1. Al4HfZrC5 (space group R3m): PET-OMat-S (machine-learned potential) Voigt–Reuss–Hill shear modulus 129.6 GPa, E_VRH 314.8 GPa, elastic tensor component C11 364.9 GPa, elastic tensor component C12 121.0 GPa, elastic tensor component C13 80.15 GPa, elastic tensor component C33 365.1 GPa
2. PtRuGeSi (space group P2_1): PET-OMat-S (machine-learned potential) Voigt–Reuss–Hill shear modulus 50.42 GPa, E_VRH 138.7 GPa, polycrystalline Poisson's ratio ν (Hill average) 0.375, v_L (polycrystal) 4.694 km s⁻¹, transverse elastic wave velocity in the polycrystal 2.098 km s⁻¹, θ_D from elastic constants 289.8 K